First-principles data

HSE06 hybrid DFT gives a Si dangling bond (backed by two Ge and one Si) with P in place of the Si near the interface of HfO2/SiO2 on Si0.75Ge0.25(001) strained to Si (0.6 Å inside Si0.75Ge0.25 from its lower (001) interface with SiO2 (interface 4)) (remark: one site in one model; shallow levels aren't counted) a charge state stable throughout the band gap of Si0.75Ge0.25 of 0.00 e.